Calculated properties

1. Ga$_{2}$NP in #160, ε_[1$\bar{1}$00] = -2%, uniaxial: r²SCAN density of states within about 0.2 eV of the Fermi energy 0.055 states/eV per atom, strain energy 3.106 meV per atom, stress along the uniaxial loading direction (positive for tension) -3.275 GPa
2. Nb2Zn in P4/nmm: MS-PBEl density of states within about 0.2 eV of the Fermi energy 0.906 states/eV per atom
3. FeCo$_{2}$Zn in #225: vdW-DF-cx density of states within about 0.2 eV of the Fermi energy 0.720 states/eV per atom, Fermi velocity averaged over the Fermi surface 2.486 10⁵ m/s, near-E$_{F}$ spin polarization -47.46 %, max. atomic spin moment m$_{s}$ 2.575 μB
4. CsCl-type TiRu: WC density of states within about 0.2 eV of the Fermi energy 0.255 states/eV per atom, Fermi velocity averaged over the Fermi surface 7.182 10⁵ m/s
5. ThSi2-type yttrium disilicide in #141, (001)-plane biaxial strain: +0.5%: HISS density of states within about 0.2 eV of the Fermi energy 0.284 states/eV per atom
6. W$_{2}$IrPt in #123: PBEsol (remark: doubtful) density of states within about 0.2 eV of the Fermi energy 0.511 states/eV per atom, Fermi velocity averaged over the Fermi surface 5.317 10⁵ m/s, c-axis Drude plasma frequency 4.769 eV
7. Au2InSnSb2 in R3m: LDA density of states within about 0.2 eV of the Fermi energy 0.447 states/eV per atom
8. NiNbP$_{2}$ in #194: vdW-DF2 density of states within about 0.2 eV of the Fermi energy 0.487 states/eV per atom
9. YRuIrGa$_{2}$ in #119: PBEsol+SOC density of states within about 0.2 eV of the Fermi energy 0.412 states/eV per atom
10. MnCo$_{5}$Pt$_{2}$ in #139: r²SCAN density of states within about 0.2 eV of the Fermi energy 0.535 states/eV per atom, near-E$_{F}$ spin polarization -46.68 %, max. atomic spin moment m$_{s}$ 3.736 μB
11. Pd$_{4}$Au in #71, (010)-plane biaxial strain: +1%: PBEsol density of states within about 0.2 eV of the Fermi energy 1.805 states/eV per atom, strain energy 1.036 meV per atom, mean in-plane stress (negative in compression) 0.987 GPa
12. Pt$_{2}$Si (diplatinum silicide) in #139, +2% axial strain along [001] at fixed cross-section: PBEsol density of states within about 0.2 eV of the Fermi energy 0.245 states/eV per atom, Fermi velocity averaged over the Fermi surface 10.81 10⁵ m/s, directionally averaged bare plasma frequency 7.237 eV, bare in-plane plasma frequency ω$_{p}$,ab 6.075 eV, c-axis Drude plasma frequency 9.129 eV, orientationally averaged ρλ figure of merit 10.99 10⁻¹⁶ Ω m²